At the r2SCAN meta-GGA level, Cl on the Si site at the Pnma NiSi(010)/Ta-terminated WC-type TaN(0001) coincidence interface (one solute atom per 1.42 nm², matched at 5:19 surface cells, rotated by 7.4°, TaN strained by 3.5% and -3%) (remark: not checked against measurements; an idealized interface, with no sites tried inside the TaN; the host has moments that may be an artifact; the conductor would break within itself first) shows a surface segregation energy from a substitutional site in bulk NiSi to the TaN fracture surface (negative if favorable) of -5.90 eV.
According to CCSD(T)//ωB97X-D3(BJ), the gas-phase dissociative ionization e⁻ + AlMe3(NMe3) → AlMe3⁺ + NMe3 + 2 e⁻ (remark: not checked against measurements) has a thermochemical onset at 0 K of 10.22 eV.
According to ωB97M-V//r²SCAN+rVV10, the reaction Hf* + 4 F* + 4 HNMe2(g) → Hf vacancy + Hf(NMe2)4(g) + 4 HF(g) at a top Hf atom (originally bonded to 6 F) on amorphous HfF4 (1.39 nm² cell) (remark: r2SCAN+rVV10 missed its lab check on which materials etch; one site of one small amorphous model) has a ΔE_rxn per atom removed (overall reaction) of 7.77 eV.
According to ωB97M-V//ωB97X-D3(BJ), the gas-phase protolysis Cu(dmap)2 + N2H4 → Cu(NH2NH)(dmap) + Hdmap (Hdmap: 1-dimethylamino-2-propanol, dmap: 1-dimethylamino-2-propoxide) (remark: this method missed its lab check on transition metals' reaction enthalpies) has a ΔH_rxn at 298 K of 97.0 kJ mol⁻¹, a ΔG_r at 1 bar and 100 °C of 78.6 kJ mol⁻¹, a ΔG_r at 1 bar and 200 °C of 73.6 kJ mol⁻¹, a ΔG_r at 1 bar and 300 °C of 68.5 kJ mol⁻¹ and a ΔG_r at 1 bar and 400 °C of 63.4 kJ mol⁻¹.